Simulation summary

Within PBEsol + defect scattering theory, interstitial C next to a vacancy of Sc in Al2Sc (Fd-3m) (remark: not checked against measurements; a host atom left its site as it relaxed; only metastable, as the same atoms are lower as a pair) is found to have a residual resistivity per atomic percent in the dilute limit of 58.5 μΩ cm per at.%.

O at a vacancy of Au near Au on Al's site in AuAl₂ (Fm-3m, no. 225) was studied in PBEsol + defect scattering theory (remark: not checked against measurements; spin-orbit coupling would change it), where its residual resistivity per atomic percent in the dilute limit equals 18.5 μΩ cm per at.%.

Within LAK + defect scattering theory, V_Al–Oᵢ in Al₃Nb (I4/mmm, no. 139) (D0_22 phase, vacant Al 4d site) (remark: not checked against measurements; only the initial slope, as a whole at.% may add far less) is found to have an orientationally averaged specific residual resistivity (dilute limit) of 210 μΩ cm per at.%.

O at a vacancy of Nb near Nb on Al's site in Nb₃Al (Pm-3n, no. 223) was studied in RPBE + defect scattering theory (remark: not checked against measurements; the lattice has imaginary phonons in one or more functionals; may not be converged with the cell's size; may depend on the cell's size), where its residual resistivity per atomic percent in the dilute limit equals 56.9 μΩ cm per at.%.